DFT results

* (11-20) hexagonal Ni₃GeSi surface (P-6m2, #187), t_film = 5.7 Å: vdW-DF electronic density of states near the Fermi level (within about 0.2 eV) 0.566 states/eV per atom
* Nb3Pd (Cmmm): r2SCAN+SOC electronic density of states near the Fermi level (within about 0.2 eV) 0.828 states/eV per atom, avg. Fermi velocity v_F 4.721 10⁵ m/s
* (110) monoclinic Sc₆As₂S surface (C2/m, #12), t_film = 3.5 Å: HSE06 electronic density of states near the Fermi level (within about 0.2 eV) 0.794 states/eV per atom
* (110) tetragonal Fe₄CoGa surface (P4/mmm, #123), t_film = 8.1 Å: r2SCAN electronic density of states near the Fermi level (within about 0.2 eV) 0.583 states/eV per atom, spin polarisation of the electronic states near the Fermi level -42.74 %, max. atomic spin moment m_s 3.003 Bohr magnetons
* (110) tetragonal TiNbPdZn surface (P4mm, #99), t_film = 4.0 Å: r2SCAN (remark: doubtful) electronic density of states near the Fermi level (within about 0.2 eV) 0.892 states/eV per atom
* V₅Mo₂, (100)-oriented film, around 9 Å thick, {332} surface in the parent cubic setting: LDA electronic density of states near the Fermi level (within about 0.2 eV) 1.065 states/eV per atom
* (100) tetragonal BaCoAuP surface (P4/nmm, #129), t_film = 5.7 Å: r2SCAN electronic density of states near the Fermi level (within about 0.2 eV) 0.470 states/eV per atom, spin polarisation of the electronic states near the Fermi level -24.44 %, max. atomic spin moment m_s 0.168 Bohr magnetons
* Y2CuTe (Cmcm), (110) surface, 7.9 Å film: TASK electronic density of states near the Fermi level (within about 0.2 eV) 0.770 states/eV per atom